Within r2SCAN on HSE06 geometries, a Fe-on-Ga substitution adjacent to a Li-on-Ga substitution (Fe_Ga–Li_Ga) in wurtzite GaN (charge 0, spin 5/2, about C1 symmetry, nucleus: Ga with 4 N at 1.93 to 1.96 Å, 3.2 Å from the atom with the most spin) (remark: the ground state is unsure; may be spin-contaminated; the isotropic part lacks core polarization; in a test radical the isotropic part was over 25% off the all-electron value) is found to have an isotropic ⁶⁹Ga hyperfine coupling a of 18.0 MHz and an axial ⁶⁹Ga hyperfine coupling b (A∥ = a + 2b) of 2.11 MHz.